* Y8Ru3Pt2 in Cmmm, 99Ru Mössbauer parameters: r²SCAN average isomer shift relative to Ru metal 0.08 mm/s
* RuMo2Se4 in P1, 99Ru Mössbauer spectrum: r²SCAN average isomer shift relative to Ru metal -0.39 mm/s
* ScRuAs in Ima2, 99Ru Mössbauer parameters: r²SCAN average isomer shift relative to Ru metal -0.53 mm/s
* Ti4Ru5Ga in P4/mmm, 99Ru Mössbauer parameters: r²SCAN average isomer shift relative to Ru metal -0.10 mm/s
* Ti4Ru5In in P4/mmm, 99Ru Mössbauer parameters: r²SCAN average isomer shift relative to Ru metal -0.11 mm/s
* Ti5NiRu4 in P4/mmm, 99Ru Mössbauer parameters: r²SCAN average isomer shift relative to Ru metal 0.04 mm/s
* TaRu3P2 in Pmc21, 99Ru Mössbauer spectrum: r²SCAN average isomer shift relative to Ru metal -0.44 mm/s
* Nb5CrRu10B4 in P4/m, 99Ru Mössbauer parameters: r²SCAN average isomer shift relative to Ru metal -0.10 mm/s
* Ti3NbRu4 in Pmmm, 99Ru Mössbauer spectrum: r²SCAN average isomer shift relative to Ru metal 0.03 mm/s
* Zr5Ru19P12 in P-62m, 99Ru Mössbauer parameters: r²SCAN average isomer shift relative to Ru metal -0.37 mm/s
* Hf3Ru4Ga in Pmmm, 99Ru Mössbauer parameters: r²SCAN average isomer shift relative to Ru metal -0.24 mm/s
* Ta4FeRu3 in I4/mmm, 99Ru Mössbauer spectrum: r²SCAN average isomer shift relative to Ru metal 0.07 mm/s
* Ta2Ru3Ga in Cmmm, 99Ru Mössbauer parameters: r²SCAN average isomer shift relative to Ru metal -0.24 mm/s
* Ba10TiRu4O20 in Fmm2, 99Ru Mössbauer parameters: r²SCAN average isomer shift relative to Ru metal -0.37 mm/s
* Ti3Ru4Al in R-3m, 99Ru Mössbauer parameters: r²SCAN average isomer shift relative to Ru metal -0.10 mm/s
* Zr2MoRu5B2 in P4/mbm, 99Ru Mössbauer parameters: r²SCAN average isomer shift relative to Ru metal -0.10 mm/s
* Zr5Ru4Ga in P4/mmm, 99Ru Mössbauer parameters: r²SCAN average isomer shift relative to Ru metal -0.04 mm/s
* Ra2Ru7O18 in P-1, 99Ru Mössbauer parameters: r²SCAN average isomer shift relative to Ru metal -0.11 mm/s
* La4FeRu3As4O4 in P-42m, 99Ru Mössbauer parameters: r²SCAN average isomer shift relative to Ru metal -0.48 mm/s
* C15H5NO9Ru3S in P-1, 99Ru Mössbauer parameters: r2SCAN+rVV10 average isomer shift relative to Ru metal -0.06 mm/s
* HfZr2Ru5B2 in P4/mbm, 99Ru Mössbauer parameters: r²SCAN average isomer shift relative to Ru metal -0.17 mm/s
* MnRu6Al5 in Cmmm, 99Ru Mössbauer parameters: r²SCAN average isomer shift relative to Ru metal -0.33 mm/s
* Ru5Pt in P-62m, 99Ru Mössbauer parameters: r²SCAN average isomer shift relative to Ru metal -0.06 mm/s
* CoRu3Ir12 in P4/mmm, 99Ru Mössbauer spectrum: r²SCAN average isomer shift relative to Ru metal -0.19 mm/s
* RuAs3 in P-1, 99Ru Mössbauer parameters: r²SCAN average isomer shift relative to Ru metal -0.48 mm/s
* La3Ru3Ga in Cmcm, 99Ru Mössbauer spectrum: r²SCAN average isomer shift relative to Ru metal -0.02 mm/s
* CrRu3 in Imm2, 99Ru Mössbauer parameters: r²SCAN average isomer shift relative to Ru metal 0.07 mm/s
* Ti5Ru4Pd in P4/mmm, 99Ru Mössbauer parameters: r²SCAN average isomer shift relative to Ru metal 0.03 mm/s
* Ti2Ru5B4 in Pbam, 99Ru Mössbauer parameters: r²SCAN average isomer shift relative to Ru metal -0.21 mm/s
* Hf2NbRu3 in P4/mmm, 99Ru Mössbauer parameters: r²SCAN average isomer shift relative to Ru metal -0.06 mm/s
* Hf5Ru6Sb in Immm, 99Ru Mössbauer parameters: r²SCAN average isomer shift relative to Ru metal -0.29 mm/s
* TiTa3Ru4 in Pmmm, 99Ru Mössbauer spectrum: r²SCAN average isomer shift relative to Ru metal 0.00 mm/s